DFT results

formula	symmetry	case	theory	remark	result
tetragonal Co2ZrV2	I4/mmm	-	DFT-PBE	-	electronic DOS in a window of about ±0.2 eV centered on the Fermi energy 0.792 states/eV per atom
monoclinic ScB2N3	C2/m	-	rev-vdW-DF2	doubtful: the cells may differ in a second way, such as a distortion that only some of them made, so their differences needn't come from the stated change	electron effective mass m* 1.09 m_0
CuAu-ordered Ga0.5Al0.5As	-	-	r2SCAN+rVV10	-	K_0 76 GPa
vacancy-ordered double perovskite Cs2WCl6	-	-	rSCAN	-	electronic DOS in a window of about ±0.2 eV centered on the Fermi energy 1.339 states/eV per atom
NbWMo2S8	Pmm2	at 6 GPa	GFN1-xTB (tight binding)	-	V/N 15.7 A^3/atom
rhombohedral NaTiNBr	R3m	(11-20) biaxial strain, ε_∥ = +2%, ε_⊥ = 0	DFT-PBE	-	average Fermi velocity 1.810 10⁵ m/s; maximum atom-resolved spin moment 1.046 μB
monoclinic ordered Si0.5Ge0.5O2	P21	under biaxial strain of +1.5% in the (001) plane	DFT-PBE	-	V/N 16.5 A^3/atom
VWO5	I4mm	at 5 GPa	DFT-r2SCAN	-	electronic DOS in a window of about ±0.2 eV centered on the Fermi energy 0.302 states/eV per atom